{"formula": "Mo2IrCo", "sg": "P4/mmm", "case": "(110) surface, 7.6 Å film", "xc": "MS0", "mean density of states in a window of roughly ±0.2 eV centred on E_F [states/eV per atom]": 0.972}
{"formula": "CuTi2O5", "sg": "No. 15", "case": "neutral Ti_i, 32-atom host supercell", "xc": "r2SCAN meta-GGA", "total spin moment per cell [μB]": 0.000, "largest local magnetic moment (spin contribution) [μB]": 0.000}
{"formula": "FeNb2S6", "sg": "C2/m", "xc": "MACE-MPA-0 (machine-learned potential)", "remark": "doubtful: it includes the strain energy of another functional's geometry", "formation energy from the elements [eV/atom]": -0.75}
{"formula": "rock salt indium monoselenide", "sg": "No. 225", "case": "(001) surface plane, thickness t = 8.7 Å", "xc": "DFT-LDA", "mean density of states in a window of roughly ±0.2 eV centred on E_F [states/eV per atom]": 0.415}